Calculated properties

compound & space group & case & method & remark & result \\
\hline
Cu$_{8}$Ni$_{3}$Co & P$\bar{3}$m1 & - & EAM (force field) & - & elastic stiffness c44 52.71 GPa; highest zone-center phonon frequency of the computed cell 293.8 1/cm; mixing enthalpy with respect to P$\bar{3}$m1 NiCu$_{2}$ and P$\bar{3}$m1 CoCu$_{2}$ 0.160 meV atom⁻¹; Poisson's ratio ν$_{H}$ in the Hill approximation 0.296; polycrystalline longitudinal elastic wave velocity v$_{l}$ 4.920 km s⁻¹; shear sound speed (polycrystalline) 2.647 km s⁻¹ \\
HgNaRbF$_{6}$ & P312 & - & GGA-PBEsol & - & electronic DOS in a window of about ±0.2 eV centered on the Fermi energy 1.222 states/eV per atom \\
AlAuSe$_{2}$ & P4$_{2}$/m & - & GW (G0W0@r2SCAN) & - & calculated lowest direct bandgap 4.530 eV \\
Mo$_{2}$W$_{2}$Si$_{7}$Ge & I4mm & - & GGA-PBEsol & - & electronic DOS in a window of about ±0.4 eV centered on the Fermi energy 0.139 states/eV per atom \\
Ag$_{3}$ScMg$_{4}$ & Im$\bar{3}$m & - & HSE & doubtful: it includes the strain energy of another functional's geometry & mixing enthalpy with respect to Pm$\bar{3}$m MgSc and Pm$\bar{3}$m MgAg 110.2 meV atom⁻¹ \\
KTaAs2 & I-42d & +1.6% biaxial strain in the (001) plane, other dimensions held & evGW@r2SCAN & - & calculated lowest direct bandgap 1.268 eV \\
CoIrSrSi$_{2}$ & I$\bar{4}$m2 & - & GGA-PBEsol & without LO-TO splitting & ω$_{max}$(Γ) 414 1/cm \\
Ti3Mo5 & Im-3m & - & PET-OMat-S (machine-learned potential) & - & ΔE$_{f}$ -0.07 eV per atom \\
Ga$_{4}$P$_{3}$Sb & Amm2 & - & GGA-PBEsol & - & frequency of the lowest Γ-point optical mode (negative values denote imaginary frequencies) 44.28 1/cm \\
AlNb & Fd$\bar{3}$m & cell parameters taken from WAl & r2SCAN+D3(BJ)-ATM & doubtful & average Fermi velocity 4.529 10⁵ m/s \\
In$_{2}$BiLaO$_{6}$ & Imm2 & - & RS-DDH+SOC & - & calculated electronic band gap 3.79 eV \\
Sb$_{2}$SiO$_{5}$ & Cmc2$_{1}$ & - & r²SCAN & doubtful: it relaxed to a cell whose proportions differ from the given one's by over 8% & average volume per atom 13.6 A^3/atom \\
Zn$_{4}$SeSPo$_{2}$ & I$\bar{4}$ & - & HSE & - & calculated electronic band gap 1.24 eV \\
Ga$_{3}$CaGe & Cm & - & PET-OMat-S (machine-learned potential) & - & bulk modulus K 47 GPa \\
Mg$_{3}$Te$_{2}$S & Cc & pressurized to 1.5 GPa & GGA-PBEsol & - & average volume per atom 28.3 A^3/atom \\
RhW$_{2}$ & Fd$\bar{3}$m & - & rev-vdW-DF2 & without LO-TO splitting & ω$_{max}$(Γ) 243 1/cm \\